Calculated properties

amorphous SiO2 with 4.1 OH per nm², reaction [C4H9O3P]H* + HfCl4 → [C4H9O3P]HfCl3* + HCl at a full inhibitor layer of butylphosphonic acid (bound by BuPO3H2 + OH* → PC4H10O3* + H2O; 3.4 per nm²), less one molecule per cell,, 1.45 nm² cell by optB88-vdW//r2SCAN+rVV10 (remark: not checked against measurements; one patch of a glass that a learned potential made; the separated products may be too high; the slab has a lower form) -> reaction energy (from the separated reactants to the separated products) -1.22 eV
CH3NCH2 adsorbed on the (131) surface of C54-phase TiSi2 with mixed Si/Ti termination (lattice parameters a < b < c) by detailed balance with unit sticking on optB88-vdW//rev-vdW-DF2 (remark: the same calculation in rev-vdW-DF2 missed its lab check on binding energies) -> log10 of the desorption rate constant in s⁻¹ (200 °C) -4.5, log10 of the desorption rate constant in s⁻¹ (300 °C) -0.5, log10 of the desorption rate constant in s⁻¹ (400 °C) 2.2
amorphous In-Ga-Zn oxide (In:Ga:Zn = 4:2:3), O atom (bonded to 2 In and 2 Zn at 1.97 to 2.18 Å), defect-free, quenched sample 6 by r2SCAN with semicore states (remark: such values missed their lab check; a learned potential made the glass) -> quadrupole coupling C_Q of ¹⁷O 2.30 MHz
1T-SnSe2 (monolayer, free-standing), defect: Au adatom by hybrid DFT (HSE06) (remark: such sites, shapes and spins missed their lab check) -> net spin moment (charge +1) 0.0 μB, distance from the Au atom to its nearest neighbour, Se (charge +1) 2.42 Å, height of the Au atom above the sheet's outer atomic plane (charge +1) 0.43 Å, Bader charge of the Au atom (charge +1) -0.06 e, net spin moment (charge 0) 1 μB, distance from the Au atom to its nearest neighbour, Se (charge 0) 2.51 Å
Si-O bond cleavage in Si(OH)3-OH by HF2⁻ in aqueous solution, no further explicit waters, etchant at 1 mol/L, associative path by ωB97M-V/C-PCM//B3LYP-D4 (remark: this method missed its lab check; with so few waters the separated reactants lie too high, so the etchant seems too reactive) -> Gibbs energy of the reactant complex relative to the separated reactants (25 °C) -6.8 kJ/mol, Gibbs energy of the first transition state relative to the separated reactants (Si-F forms, 25 °C) 32.1 kJ/mol, Gibbs energy of the intermediate relative to the separated reactants (adduct, 25 °C) 12.7 kJ/mol, Gibbs energy of the second transition state relative to the separated reactants (Si-O breaks and H transfer, 25 °C) 25.0 kJ/mol, Gibbs energy of the product complex relative to the separated reactants (25 °C) -23.7 kJ/mol
amorphous Ta2O5 with 4.7 OH per nm², reaction [C5H7O2]* + Ru(tmm)(CO)3 → [C5H7O2]Ru(tmm)(CO)2* + CO (Ru(tmm)(CO)3 = tricarbonyl(trimethylenemethane)ruthenium) at a full inhibitor layer of acetylacetone (enol) (bound by Hacac + OH* → C5H7O2* + H2O; 3.1 per nm²), less one molecule per cell,, 1.27 nm² cell, gas at 10 Pa by transition-state theory on rev-vdW-DF2//r2SCAN+rVV10 (remark: not checked against measurements; one patch of a glass that a learned potential made; the slab has a lower form; with estimated vibrations) -> log10 of the net rate per site in s⁻¹, ignoring competing reactions (150 °C) -13.1, log10 of the net rate per site in s⁻¹, ignoring competing reactions (250 °C) -10.5, log10 of the net rate per site in s⁻¹, ignoring competing reactions (350 °C) -8.8
gas-phase reaction ScCp2(OEt) → ScCp2 + OEt by a collision-limit estimate on CCSD(T)//PBE0-D3(BJ) (remark: not checked against measurements) -> log10 of an upper bound on the high-pressure rate constant in s⁻¹ (200 °C) -30.6, log10 of an upper bound on the high-pressure rate constant in s⁻¹ (300 °C) -21.8, log10 of an upper bound on the high-pressure rate constant in s⁻¹ (400 °C) -15.6
gaseous MoCl4I, name: tetrachloroiodomolybdenum by B2GP-PLYP-D3(BJ)//ωB97X-D3(BJ) (remark: not checked against measurements) -> vertical ionization energy 8.53 eV, adiabatic electron affinity 3.90 eV
bare TiN(100) slab, reaction WF6 → WF5* + F* at a full inhibitor layer of aniline (bound by aniline → C6H6N* + ½ H2; 4.5 per nm²), less one molecule per cell,, 1.78 nm² cell, gas at 10 Pa by transition-state theory on r2SCAN+rVV10 (remark: not checked against measurements; from a constrained structure, not a true saddle; the adsorbed precursor is ionized, so this holds only at about one per cell; the rate leaves out the wait in a deeper state, so may be far too fast; the top may be a constrained point on the way into the layer; with estimated vibrations) -> log10 of the net rate per site in s⁻¹, ignoring competing reactions (250 °C) 3.8, log10 of the net rate per site in s⁻¹, ignoring competing reactions (400 °C) 3.1, log10 of the net rate per site in s⁻¹, ignoring competing reactions (550 °C) 2.7
gaseous BH2(tBu), name: (tert-butyl)borane by ωB97X-D3(BJ) -> zero-point energy 3.869 eV
gas-phase reaction PH2(iBu) → PH + isobutane by ωB97M(2)//PBE0-D3(BJ) (remark: not checked against measurements; the program warned about an electronic state; the products need a change of spin) -> activation enthalpy at 298 K (one step) 257.1 kJ/mol
O_i in a-Ga-Zn-O (Ga:Zn = 2:1), at a site where it rests at charge 0 as a peroxide ion, with O bonded to Ga at 1.85 Å, Ga at 1.97 Å, and O bonded to Zn at 2.03 Å, Ga at 2.13 Å by HISS (remark: a learned potential made the glass; not checked against measurements, and a related check on crystals missed; one site in one model) -> transition level below conduction band (0/-2) 1.84 eV, transition level above valence band (0/-2) 1.96 eV